Simulation summary

| Compound | System | Functional | Remark | Result |
|---|---|---|---|---|
| amorphous Si3N4 with 4.3 F and 4.3 NH per nm² | reaction HfCp(NMe2)3 → Hf(C5H5)(NMe2)2* + NMe2* (opening one of the surface's Si-N bonds; HfCp(NMe2)3 = (cyclopentadienyl)tris(dimethylamido)hafnium), 1.16 nm² cell, gas at 10 Pa | transition-state theory on rev-vdW-DF2//r²SCAN+rVV10 | this method missed its lab check on sticking probabilities; a higher saddle may lie on the way; crowded by its periodic images; its edge-sharing tetrahedra may be unusually reactive; one patch of a glass that a learned potential made; the adsorbed molecule has a nearly broken bond; the product can fall back, so it assumes a further step that takes 1 s; the saddle covers only part of the step; the slab has a lower form; with estimated vibrations | log10(r_net / s⁻¹) per site at 150 °C, competing reactions neglected -8.8; log10(r_net / s⁻¹) per site at 250 °C, competing reactions neglected -10.7; log10(r_net / s⁻¹) per site at 350 °C, competing reactions neglected -12.1; log10(r_net / s⁻¹) per site at 450 °C, competing reactions neglected -13.0 |
| a-SiO₂ with an OH site density of 4.1 sites/nm² | reaction O-[C4H12NSi]* + Ru(EtCp)2 → O-Ru(EtCp)* + [C4H12NSi]EtCp (Ru(EtCp)2 = bis(ethylcyclopentadienyl)ruthenium) at a full inhibitor layer of bis(dimethylamino)dimethylsilane (bound by SiMe2(NMe2)2 + H* → SiC4H12N* + C2H7N; 2.1 per nm²), A = 1.45 nm², P = 10 Pa | transition-state theory on HSE06-D3(BJ)//r²SCAN+rVV10 | not checked against measurements; from a constrained structure, not a true saddle; one patch of a glass that a learned potential made; the final products' energy is unknown; the slab has a lower form; with estimated vibrations | log10(r_net / s⁻¹) per site at 150 °C, competing reactions neglected -48.0; log10(r_net / s⁻¹) per site at 250 °C, competing reactions neglected -39.5; log10(r_net / s⁻¹) per site at 350 °C, competing reactions neglected -33.7 |
| amorphous HfO2 with 6.7 OH per nm² | reaction O-H* + MoO2Cl2 → O-MoO2Cl* + HCl at a full inhibitor layer of acetylacetone (enol) (bound by Hacac + OH* → C5H7O2* + H2O; 3.3 per nm²), less one molecule per cell,, 1.19 nm² cell, gas at 10 Pa | transition-state theory on r²SCAN+rVV10 | not checked against measurements; from a constrained structure, not a true saddle; one patch of a glass that a learned potential made; the products lie above the transition state; with estimated vibrations | log10(r_net / s⁻¹) per site at 250 °C, competing reactions neglected 4.2; log10(r_net / s⁻¹) per site at 400 °C, competing reactions neglected 4.1; log10(r_net / s⁻¹) per site at 550 °C, competing reactions neglected 3.8 |
| Si(100)-(2×1):H with one H per dimer atom | reaction SiH3Me → SiH2Me* + H* (opening one of the surface's Si-Si bonds; SiH3Me = methylsilane), A = 1.18 nm², P = 10 Pa | transition-state theory on HSE06-D3(BJ)//r²SCAN+rVV10 | r2SCAN+rVV10 missed its lab check on sticking probabilities | log10(r_net / s⁻¹) per site at 150 °C, competing reactions neglected -20.6; log10(r_net / s⁻¹) per site at 250 °C, competing reactions neglected -16.3; log10(r_net / s⁻¹) per site at 350 °C, competing reactions neglected -13.3; log10(r_net / s⁻¹) per site at 450 °C, competing reactions neglected -11.1 |
| bare Ru(0001) surface | reaction [C2H5O]* + Ru(dmbd)(CO)3 → [C2H5O]Ru(dmbd)(CO)2* + CO (Ru(dmbd)(CO)3 = tricarbonyl(2,3-dimethylbutadiene)ruthenium) at a full inhibitor layer of ethanol (bound by EtOH → C2H5O* + ½ H2; 5.7 per nm²), less one molecule per cell,, A = 1.57 nm², P = 10 Pa | transition-state theory on rev-vdW-DF2//r²SCAN+rVV10 | not checked against measurements; from a constrained structure, not a true saddle; the top may be a constrained point on the way into the layer; with estimated vibrations | log10(r_net / s⁻¹) per site at 150 °C, competing reactions neglected -16.0; log10(r_net / s⁻¹) per site at 250 °C, competing reactions neglected -13.5; log10(r_net / s⁻¹) per site at 350 °C, competing reactions neglected -11.7 |
| a-Al₂O₃ with an OH site density of 7.2 sites/nm² | reaction O-[C4H12NSi]* + MoO2Cl2 → O-MoOCl2(O[C4H12NSi])* at a full inhibitor layer of bis(dimethylamino)dimethylsilane (bound by SiMe2(NMe2)2 + H* → SiC4H12N* + C2H7N; 1.8 per nm²), A = 1.11 nm², P = 10 Pa | transition-state theory on optB88-vdW//r²SCAN+rVV10 | not checked against measurements; one patch of a glass that a learned potential made; the product can fall back, so it assumes a further step that takes 1 s; the slab has a lower form; with estimated vibrations | log10(r_net / s⁻¹) per site at 250 °C, competing reactions neglected -6.7; log10(r_net / s⁻¹) per site at 400 °C, competing reactions neglected -6.0; log10(r_net / s⁻¹) per site at 550 °C, competing reactions neglected -7.4 |
| amorphous TiO2 with 4.1 OH per nm² | reaction MoO2Br2 → MoO2Br* + Br*, 1.46 nm² cell, gas at 10 Pa | transition-state theory on r²SCAN+rVV10 | this method missed its lab check on sticking probabilities; one patch of a glass that a learned potential made; the product can fall back, so it assumes a further step that takes 1 s; the saddle may be that of another motion; with estimated vibrations | log10(r_net / s⁻¹) per site at 150 °C, competing reactions neglected -1.5; log10(r_net / s⁻¹) per site at 250 °C, competing reactions neglected -3.2; log10(r_net / s⁻¹) per site at 350 °C, competing reactions neglected -5.0; log10(r_net / s⁻¹) per site at 450 °C, competing reactions neglected -6.2 |
| OH-terminated a-WO₃ (4.1 OH/nm²) as a model for tungsten native oxide | reaction O-H* + Ru(EtCp)2 → O-Ru(EtCp)* + EtCpH (Ru(EtCp)2 = bis(ethylcyclopentadienyl)ruthenium) at a full inhibitor layer of (dimethylamino)trimethylsilane (bound by SiMe3(NMe2) + H* → SiC3H9* + C2H7N; 2.7 per nm²), less one molecule per cell,, A = 1.46 nm², P = 10 Pa | transition-state theory on rev-vdW-DF2//r²SCAN+rVV10 | not checked against measurements; no saddle was found; one patch of a glass that a learned potential made; the products lie above the transition state; with estimated vibrations | log10(r_net / s⁻¹) per site at 150 °C, competing reactions neglected -26.7; log10(r_net / s⁻¹) per site at 250 °C, competing reactions neglected -21.9; log10(r_net / s⁻¹) per site at 350 °C, competing reactions neglected -18.6 |